Within r²SCAN+rVV10, Ni3W (space group Pmmn) is found to have a ρ of 13.03 g/cm3, an energy above the lowest-energy combination of other phases of -12 meV/atom, a cohesive energy (E_coh) of 5.85 eV atom⁻¹ and an electronic density of states at the Fermi level N(E_F) of 0.63 per eV per atom. Ag16Be7Ge8VS32 (space group I-4) was studied in r²SCANh, where its ρ equals 4.47 g/cm3 and its energy above the lowest-energy combination of other phases equals 26 meV/atom. AuCu2 (space group P-3m1) was studied in r2SCAN meta-GGA, where its ρ equals 12.95 g/cm3, its energy above the lowest-energy combination of other phases equals 105 meV/atom, its cohesive energy (E_coh) equals 3.66 eV atom⁻¹ and its electronic density of states at the Fermi level N(E_F) equals 0.29 per eV per atom. BaW2O6 (space group C2/m) was studied in r2SCAN meta-GGA, where its ρ equals 7.32 g/cm3, its energy above the lowest-energy combination of other phases equals 67 meV/atom and its cohesive energy (E_coh) equals 6.44 eV atom⁻¹. CoCuO2 delafossite was studied in r2SCAN meta-GGA, where its ρ equals 6.56 g/cm3, its energy above the lowest-energy combination of other phases equals -57 meV/atom and its cohesive energy (E_coh) equals 4.69 eV atom⁻¹. Within r2SCAN meta-GGA, Ba2NiReO6 (space group Fm-3m) is found to have a ρ of 7.85 g/cm3, an energy above the lowest-energy combination of other phases of 31 meV/atom, a cohesive energy (E_coh) of 5.64 eV atom⁻¹ and an electronic density of states at the Fermi level N(E_F) of 0.50 per eV per atom. Within r²SCAN+rVV10, BiAg3Te4 (space group P-1) is found to have a ρ of 7.92 g/cm3, an energy above the lowest-energy combination of other phases of 36 meV/atom, a cohesive energy (E_coh) of 2.85 eV atom⁻¹ and an electronic density of states at the Fermi level N(E_F) of 0.01 per eV per atom. Ca5Ru19P12 (space group P-62m) was studied in r2SCAN meta-GGA, where its ρ equals 7.75 g/cm3, its energy above the lowest-energy combination of other phases equals 23 meV/atom, its cohesive energy (E_coh) equals 5.52 eV atom⁻¹ and its electronic density of states at the Fermi level N(E_F) equals 0.67 per eV per atom. Within r²SCAN+rVV10, HgGeS (space group P2_1/m) is found to have a ρ of 6.96 g/cm3, an energy above the lowest-energy combination of other phases of 79 meV/atom and a cohesive energy (E_coh) of 2.73 eV atom⁻¹. Within r²SCAN+rVV10, AcI3 (space group P6_3/mmc) is found to have a ρ of 4.76 g/cm3, an energy above the lowest-energy combination of other phases of 172 meV/atom and a cohesive energy (E_coh) of 3.72 eV atom⁻¹. CdPbTe2 (space group R-3m) was studied in r²SCAN+rVV10, where its ρ equals 7.76 g/cm3, its energy above the lowest-energy combination of other phases equals 63 meV/atom and its cohesive energy (E_coh) equals 2.80 eV atom⁻¹. Within r2SCAN meta-GGA, ZnFe3 (space group Pm-3m) is found to have a ρ of 8.00 g/cm3, an energy above the lowest-energy combination of other phases of 25 meV/atom, a cohesive energy (E_coh) of 3.85 eV atom⁻¹ and an electronic density of states at the Fermi level N(E_F) of 0.67 per eV per atom.